DFT results

At the the study of a defect (r²SCAN+rVV10, against HSE06's band edges) level, a hydrogen interstitial defect in tetragonal copper gold tantalum telluride (CuAu2TaTe4) (P-42m) shows a defect formation energy at mid-gap under the most favorable growth conditions of 1.46 eV.